Zn15RhTe16 (I-43m) was studied in HSE, where its calculated E_g equals 1.3 eV.
Within r2SCAN+rVV10, CsAg2VSeS3 (Pna21) is found to have a calculated E_g of 1.1 eV.